compound; case; theory; remark; result
amorphous InGaZnO4 of low density (5.53 g/cm³); Zn atom (bonded to 4 O at 1.87 to 2.06 Å), defect-free, quenched sample 1; r²SCAN with semicore states; "such values missed their lab check; a learned potential made the glass"; ⁶⁷Zn quadrupolar coupling constant C_Q 22.5 MHz
amorphous In-Ga-Zn oxide (In:Ga:Zn = 1:3:6); "Zn atom (bonded to 4 O; 3.56 Å from the defect) at an O vacancy (charge +2; the missing O was bonded to 2 Ga and 2 Zn; nearest metals Zn at 2.4 Å, Ga at 2.4 Å, Zn at 2.5 Å, Ga at 3.0 Å and Zn at 3.1 Å)"; HSE06 on r²SCAN geometries; "such values missed their lab check; a learned potential made the glass; the sign means little, as η is near 1"; ⁶⁷Zn quadrupolar coupling constant C_Q 21.2 MHz
In-Ga-Zn oxide (amorphous, 1:1:2 metal atomic ratio); Zn atom (bonded to 5 O at 1.93 to 2.15 Å), defect-free, quenched sample 6; r²SCAN; "such values missed their lab check; a learned potential made the glass"; "⁶⁷Zn quadrupolar coupling constant C_Q -10.2 MHz; electric field gradient asymmetry parameter 0.54"
In-Ga-Zn oxide (amorphous, 2:1:1 metal atomic ratio); "Zn atom (bonded to 4 O; 3.69 Å from the defect) at interstitial H (charge -1; as H on metal; nearest metals In at 1.7 Å, Zn at 2.3 Å, Ga at 3.0 Å, In at 3.4 Å and In at 3.4 Å)"; r²SCAN; "such values missed their lab check; a learned potential made the glass; usually not the lowest form at this charge"; "⁶⁷Zn quadrupolar coupling constant C_Q -23.9 MHz; electric field gradient asymmetry parameter 0.49"